Computed values

With r2SCAN+rVV10, we obtain for Bi/Ir(111) (single adatom) a distance to the nearest Ir atom (at its lowest site) of 2.70 Å, a height above the clean surface's outermost atom (at its lowest site) of 2.22 Å, a Bader charge (at its lowest site) of 0.60 e, a magnitude of its Hirshfeld spin moment (at its lowest site) of 0.00 μB and an energy in the hcp hollow less that in the fcc hollow of 0.023 eV.